Calculated properties

When BiGaO3 (Cm) is calculated with DFT-r2SCAN, the volume is 13 Å³/atom.
We ran r2SCAN+rVV10 on RbV(CO3)2 (R-3m) and found that its volume is 12 Å³/atom.